Computed values

Q: What does HSE give for rhombohedral Ac<sub>2</sub>MgGeO<sub>6</sub> in #155?
A: The theoretical direct band gap is 3.88 eV, the theoretical band gap with SOC is 3.76 eV, the mass density is 8.78 g/cm^3 and the energy relative to competing phases is 60 meV atom⁻¹.

Task: estimate the r2SCAN+rVV10 result for rhombohedral BaHfSb<sub>2</sub> in #166.
Answer: K<sub>0</sub> 56 GPa

Q: What does r2SCAN+rVV10 give for orthorhombic NaLi<sub>2</sub>Al<sub>3</sub>Sb<sub>2</sub>Te<sub>2</sub>Br<sub>2</sub> in #26?
A: The net spin moment is 0.00 μB per atom.

Task: estimate the r²SCAN result for orthorhombic YWN<sub>3</sub> in #33.
Answer: mass density 8.68 g/cm^3, energy relative to competing phases 30 meV atom⁻¹ and cohesive energy of the solid 6.48 eV per atom

Q: What does r2SCAN+U give for monoclinic RbBaBiF<sub>6</sub> in #9?
A: The average volume per atom is 18.7 Å3/atom.

Task: estimate the r²SCAN result for chalcopyrite zinc tin nitride in #122.
Answer: mass density 6.53 g/cm^3, energy relative to competing phases 8 meV atom⁻¹ and cohesive energy of the solid 3.66 eV per atom

Task: estimate the r²SCAN result for a (110) slab of cubic ScCoRhGa in #216.
Answer: electron work function 4.14 eV

Task: estimate the r²SCAN result for a (111) slab of cubic SFMO.
Answer: specific surface energy 1.19 J m⁻²

Q: What does HSE give for Ba3SrIn4O10 in P42/mmc?
A: The theoretical energy gap is 1.54 eV.

Q: What does r²SCAN give for rhombohedral CuSc<sub>3</sub>O<sub>6</sub> in #146?
A: The modulus of rigidity is 84 GPa and the elastic modulus is 217 GPa.

Task: estimate the r²SCAN result for cubic Th<sub>3</sub>Ir<sub>3</sub>O<sub>11</sub> in #201.
Answer: average volume per atom 12.0 Å3/atom

Q: What does r2SCAN+rVV10 give for tetragonal Sr<sub>2</sub>Ca<sub>2</sub>Be<sub>3</sub>(SO<sub>4</sub>)F<sub>12</sub> in #115?
A: The formation energy is -3.55 eV per atom.

Task: estimate the r²SCAN result for rhombohedral YRhO<sub>3</sub> in #148.
Answer: formation energy -2.27 eV per atom

Q: What does r²SCAN give for a (11-1) slab of monoclinic AgTaO<sub>3</sub> (silver tantalate) in #15?
A: The specific surface energy is 0.81 J m⁻².

Task: estimate the r²SCAN result for rhombohedral TaWC<sub>2</sub> in #166.
Answer: average volume per atom 10.7 Å3/atom

Q: What does r²SCAN give for CaIrO3 in Pnma?
A: The weighted surface energy of the Wulff shape is 1.44 J m⁻², the area fraction of the dominant facet family in the Wulff shape is 29 %, the flatness of the Wulff polyhedron is 1.07, the elongation ratio of the Wulff shape is 1.04, the equilibrium morphology sphericity is 0.95 and the E<sub>f</sub> of a 5 nm nanoparticle is -1.732 eV per atom.

Q: What does GGA-PBEsol give for orthorhombic Zr<sub>5</sub>CTe<sub>3</sub> in #65?
A: The mass density is 6.67 g/cm^3, the energy relative to competing phases is 183 meV atom⁻¹ and the total DOS at the Fermi energy is 0.50 per eV per atom.

Task: estimate the r²SCAN result for tetragonal TaNi<sub>2</sub>Ru in #123.
Answer: formation energy -0.32 eV per atom

Q: What does HSE give for triclinic Mo<sub>4</sub>Sb<sub>2</sub>O<sub>17</sub> in #2?
A: The theoretical direct band gap is 2.55 eV.

Task: estimate the r²SCAN result for the (11-1) surface of NdTaO4 in P2/c.
Answer: specific surface energy 0.88 J m⁻²

Q: What does r²SCAN give for the (20-1) surface of Sc3C2 in C2/m?
A: The electron work function is 4.09 eV.

Q: What does r²SCAN give for calcite-type scandium borate in #167?
A: The modulus of rigidity is 86 GPa and the elastic modulus is 222 GPa.

Q: What does r2SCAN+U give for monoclinic Ni<sub>8</sub>Co<sub>3</sub>Mn<sub>3</sub>O<sub>16</sub> in #12?
A: The K<sub>0</sub> is 177 GPa.

Task: estimate the r²SCAN result for a (010) slab of orthorhombic ScZr<sub>2</sub>N<sub>3</sub> in #62.
Answer: specific surface energy 1.52 J m⁻²